Simulation summary

## BaS (100) [Fm-3m]/BaSnO3 (100) [Pm-3m]
r²SCAN+rVV10 results
work of separation: 0.851 J/m²
shortest distance across: 2.55 Å
interface dipole: -0.727 eV

## Pd7Se4 (100) [P2_12_12]/MoSi2 (001) [I4/mmm]
r²SCAN+rVV10 results
work of separation: 2.91 J/m²
shortest distance across: 2.25 Å
contact potential: 0.200 eV

## C2/c Ta2O5(100) on P42/mbc SeO2(100)
r²SCAN+rVV10 results
work of separation: 0.471 J/m²
shortest distance across: 2.24 Å
interface dipole: 0.649 eV

## ZnAl2Se4 (100) [I-4]/P (010) [Cmce]
r²SCAN+rVV10 results
work of separation: 0.177 J/m²
shortest distance across: 3.48 Å
interface dipole: -0.123 eV

## KErS2 (10-14) [R-3m]/WSe2 (0001) [P6_3/mmc]
r²SCAN+rVV10 results
work of separation: 0.325 J/m²
shortest distance across: 3.45 Å
interface dipole: -0.153 eV

## I4/mmm Hf3Te2(001) on P63/mmc Nb2AlC(0001)
r²SCAN+rVV10 results
work of separation: 2.21 J/m²
shortest distance across: 2.74 Å
contact potential: -0.687 eV

## P-6m2 ZrTe(10-10) on Fm-3m Mg2Sn(110)
r²SCAN+rVV10 results
remark: this method failed a lab check: work of separation
work of separation: 0.368 J/m²

## Ti3Al (10-10) [P6_3/mmc]/PtSi (011) [Pnma]
r²SCAN+rVV10 results
work of separation: 3.55 J/m²
shortest distance across: 2.44 Å
contact potential: -1.54 eV

## quartz-structured SiO2 (0001) covered by Pd (111)
r²SCAN+rVV10 results
remark: this method failed a lab check: a work of adhesion's change between two substrates
work of separation: 0.410 J/m²
work of adhesion (at most twice the metal's surface energy): 0.414 J/m²
contact angle: 141 degrees

## CuGaS2 (110) [I-42d]/Si3Ge (112) [P-4m2] [diamond structure (110)]
r²SCAN+rVV10 results
work of separation: 2.02 J/m²
shortest distance across: 2.23 Å
interface dipole: -0.115 eV

## TiSe2 (0001) [P-3m1]/AgBr (111) [Fm-3m]
r²SCAN+rVV10 results
remark: this method failed a lab check: work of separation
work of separation: 0.358 J/m²

## NbB (010) [Cmcm]/W (110) [Im-3m]
r²SCAN+rVV10 results
work of separation: 5.06 J/m²
shortest distance across: 2.64 Å
contact potential: -0.963 eV

## In (101) [I4/mmm]/Hf2S (0001) [P6_3/mmc]
r²SCAN+rVV10 results
work of separation: 2.83 J/m²
shortest distance across: 3.10 Å
contact potential: -0.536 eV

## Pnnm PtGe2(010) on Pm-3m Ti3AlN(100)
r²SCAN+rVV10 results
work of separation: 2.70 J/m²
shortest distance across: 2.61 Å
contact potential: 0.590 eV

## YbSi2 (11-21) [P6/mmm]/CsCl (110) [Pm-3m]
r²SCAN+rVV10 results
remark: this method failed a lab check: work of separation
work of separation: 0.474 J/m²

## Fm-3m HfB12(111) on P63/mmc Ru(0001)
r²SCAN+rVV10 results
work of separation: 6.05 J/m²
shortest distance across: 2.14 Å
contact potential: 1.04 eV

## PdHg (111) [P4/mmm]/ZnAl2Te4 (100) [I-4]
r²SCAN+rVV10 results
remark: this method failed a lab check: work of separation
work of separation: 1.32 J/m²

## I41/amd GdVO4(110) on I4/mmm Ba2HfS4(001)
r²SCAN+rVV10 results
work of separation: 0.801 J/m²
shortest distance across: 2.65 Å
interface dipole: 1.33 eV

## GaP (110) [F-43m]/Bi2SiO5 (110) [Cmc2_1]
r²SCAN+rVV10 results
work of separation: 1.26 J/m²
shortest distance across: 1.88 Å
interface dipole: 1.90 eV

## Pm-3m Pd3Sn(110) on Pm-3m CoGa(110)
r²SCAN+rVV10 results
work of separation: 3.22 J/m²
shortest distance across: 2.59 Å
contact potential: -0.701 eV

## MoO3 in bilayer form
r²SCAN+rVV10 results
work of separation: 0.393 J/m²
shear stiffness: 76.7 GPa/nm
gap between the layers' outermost nuclei: 0.696 Å

## Ag (100) [Fm-3m]/LaP (100) [Fm-3m]
r²SCAN+rVV10 results
remark: this method failed a lab check: work of separation
work of separation: 1.31 J/m²

## ZrGeO4 (001) [I4_1/a]/SnO2 (100) [P4_2/mnm]
r²SCAN+rVV10 results
work of separation: 0.632 J/m²
shortest distance across: 2.15 Å
interface dipole: -0.621 eV

## InGaP2 (112) [P-4m2] [zincblende (110)]/MoSe2 (0001) [P6_3/mmc]
r²SCAN+rVV10 results
work of separation: 0.277 J/m²
shortest distance across: 3.36 Å
interface dipole: 0.0621 eV